Calculated properties

perturbation theory (r2SCAN) run on hexagonal CaMg4SnBi2 (space group P63/mmc, hexagonal) finished: electronic permittivity, as AMSET was given it = 12.5
DFT (r2SCAN) run on cubic Sc3AsSe3 (space group Pm-3m, cubic) finished: density = 4.68 g/cm³, energy above competing phases = 109 meV/atom, cohesive energy = 4.97 eV/atom
r2SCAN+rVV10 run on Cs2HgSbCl6 (space group Fm-3m), wavelength: 633, thickness: 10 finished: least plasma energy over polarisations = 2.55 eV, ratio of the second-greatest to the greatest of the three principal plasma energies = 1, width of the clear window above the lowest plasmon = 0.18 eV, reflectance at 633 nm = 9 %, plasmonic quality −ε1/ε2 at 633 nm = 0.00, lightness L* = 47
r2SCANh run on sillenite-type bismuth silicon oxide finished: net moment = 0.0 μB/atom
DFT (r2SCAN) run on trigonal Cu3BN (space group P-3m1, trigonal) finished: net moment = 0.0 μB/atom
DFT (r2SCAN) run on orthorhombic WRh2 (space group Immm, orthorhombic) finished: net moment = 0.0 μB/atom
DFT (r2SCAN) run on orthorhombic La3BiO7 (space group Cmcm, orthorhombic) finished: shear modulus = 62 GPa, Young's modulus = 159 GPa
hybrid DFT (HSE06) run on rhombohedral Cs6Si43H6 (space group R32, rhombohedral), wavelength: 193 finished: refractive index at 193 nm on HSE06's bands = 1.30, birefringence at 193 nm on HSE06's bands = 0.011